Calculations on a Pt–Se defect pair (PtSi–SeSi) in diamond cubic Si (space group Fd-3m) (charge +1, spin 1/2, about C1 symmetry, nucleus: Si with 4 Si at 2.35 to 2.38 Å, 3.85 Å from the atom with the most spin) with DD-PBE0 on HSE06 geometries (remark: sensitive to the k-mesh; rough, as it's sensitive to the k-mesh; the isotropic part lacks core polarization) yield a Fermi-contact hyperfine coupling a for silicon-29 of -31.4 MHz and a ²⁹Si dipolar hyperfine coupling T (A∥ = a_iso + 2T) of -4.25 MHz.